crystal, symmetry, case, theory, remark, result
pristine CoSi2(111) terminated by a complete Si–Co–Si triple layer, -, "surface Si atom (bonded to 3 Co and 3 Si, and to F of the adsorbate; level with the adsorbate-free surface's top heavy atom) beside reacted BF3 (split into BF2 (on Co) and F (on Si)), coverage 0.91 per nm²", r2SCAN+rVV10, other products may be lower, shortest Si-Co bond distance 2.31 Å; distance from Si to its farthest bonded Co neighbor 2.32 Å; minimum bond distance r_min(Si–Si) 2.58 Å; maximum Si–Si bond length 2.59 Å; surface–adsorbate Si–F bond length 1.61 Å
Si, "Fd-3m, No. 227", "Ga dopant on the Si lattice site at the Shockley partial with 90° between its line and Burgers vector, Burgers vector 1/6⟨112⟩, line along ⟨110⟩, glide plane (111), core structure: glide set, with the double-period reconstruction, one defect per 15.4 Å of line", r²SCAN, -, "shortest interatomic distance to Ga at the core in charge state -1 2.4 Å; Loewdin partial charge of the gallium atom at the dislocation core, for overall defect charge -1 -0.24 e; core-centre distance of the minimum-energy site, charge -1 4.2 Å; excess Voronoi volume of its most stable site in the clean dislocation core, for charge state -1 6.6 %"
bond scission in Mo(NH3)Br2* to give MoBr2* and NH3* on a β-Mo2N(001) slab terminated by Mo and N atoms, -, -, harmonic transition-state theory on RPBE//rev-vdW-DF2, the program warned about an electronic state, "log10 of the reverse rate coefficient in s⁻¹ per surface site at 300 °C, for unit coverages of the reacting species 5.5"
rock-salt GaN co-doped with 4.17 at.% Zn and 4.17 at.% Zr (cation basis), -, "stress-free, one quasi-random Ga44Zn2Zr2N48 cell", r²SCAN, the same calculation in r2SCAN+rVV10 missed its lab check, energy above the wurtzite phase 851.4 meV per formula unit
α-quartz SiO2, -, "nearest-neighbor Mg_Si–B_Si pair, charge 0, spin 1/2, about C1 symmetry, nucleus: Si with 4 O at 1.57 to 1.66 Å, 4.27 Å from the atom with the most spin", PBEsol on HSE06 geometries, -, atomic spin population (Voronoi partitioning) 0.000 electrons
gas-phase dissociative electron attachment e⁻ + Ga(O)Me → GaMe + O⁻, -, -, ωB97M-V//ωB97X-D3(BJ), not checked against measurements, thermodynamic threshold energy at 0 K 2.76 eV
bixbyite In2O3, -, "point defect Be_In, on the In site with 6 O neighbours at a mean 2.19 Å, net spin 1 μB at charge 0 and 0 μB at charge -1", r²SCAN, "the same atoms are lower as another defect; such barriers missed their lab check, and real ones can be far lower", "classical thermal barrier for electron capture from the 1D configuration-coordinate model, starting charge state 0 0.01 eV"
β-Si3N4(0001) with surface group densities of 6.0 nm⁻² for NH2 and 6.0 nm⁻² for NH, -, "etch step (*N)2(*NH)Si(OCH3) + H2O(g) → (*N)2Si(OCH3)(OH)···*NH2 (H2O adding across the Si-N back bond (to *NH)), 1.50 nm² cell", r2SCAN+rVV10, -, "ZPE correction to the activation energy from the adsorbed state -0.08 eV; ΔZPE (separated reactants → TS) 0.00 eV; zero-point contribution to the adsorption energy of the reactant 0.08 eV; ΔZPE of reaction, from isolated reactants to product 0.16 eV"
a-InGaZnO4 model prepared by cooling at 270 K/ps, -, "O atom (of a hydroxyl; neighbours Zn at 1.97 Å (which has 4 O), In at 2.29 Å (6 O), In at 2.50 Å (6 O); H at 0.987 Å; 0.99 Å from the defect) at interstitial H (charge -1; as a hydroxyl; nearest metals Zn at 2.2 Å, Zn at 2.3 Å, In at 2.5 Å, In at 2.6 Å and In at 2.7 Å)", r²SCAN, "such values missed their lab check; a learned potential made the glass; metals trap two of the electrons, and in HSE06 such forms are almost never as stable as charge +1; includes a lasting rearrangement of the glass", ¹⁷O quadrupolar coupling constant C_Q -5.03 MHz; EFG asymmetry parameter η 0.62
gaseous Bi(vinyl)Cl2, -, -, PBE0-D3(BJ), -, "R(Bi-C), central atom-ligand 2.219 Å; R(Bi-Cl), central atom-ligand 2.440 Å; intrinsic atomic orbital partial charge on the central bismuth 1.02 e; central-atom Bi charge from Bader charge analysis 1.38 e"
aqueous-phase In–P bond scission in the InP cluster model In(OH)2(H2O)-PH2 by CH3COOH, -, "3 further explicit waters, etchant at 1 mol/L, a path on which the metal first binds the new group", PBE0-D3(BJ)/SMD//B3LYP-D4, this method missed its lab check; includes the metal's uptake of water; the metal may hold too few waters, "ΔG of the reactant complex vs. separated reactants (25 °C) -25.2 kJ/mol; Gibbs energy of the first transition state relative to the separated reactants (2 In-O bonds form, 25 °C) 32.8 kJ/mol; ΔG(INT1) at 25 °C relative to separated reactants (scissile bond intact, incoming non-water ligand coordinated to the metal) -48.6 kJ/mol; Gibbs free energy change from the isolated reactants to the second transition state (involving 3 H transfers) at 25 °C 41.2 kJ/mol; G(INT2) − G(separated reactants) at 25 °C (bond intact, new non-aqua ligand on the metal) 1.5 kJ/mol; ΔG‡ for In-O bond cleavage via TS3 measured from the separated reactants at 25 °C 9.8 kJ/mol"
(O2)_i in a-InZnO (In:Zn = 1:1), -, "charge 0, as a triplet O2 molecule, with O bonded to Zn at 2.39 Å, and O bonded to Zn at 2.46 Å", r²SCAN, a learned potential made the glass, internuclear separation of the bonded O–O pair 1.227 Å; wavenumber of the highest harmonic normal mode of the defect in a frozen host 1406 cm^-1; mean atoms-in-molecules (AIM) charge of that oxygen -0.13 e